Simulation summary

Calculations on the neutral Te vacancy (next to 1 Bi and 2 Sc) in a sheet of ScBiSeTe2 (supercell size: 20 atoms) with DFT (PBEsol) (remark: doubtful) yield an ionization potential of 4.89 eV.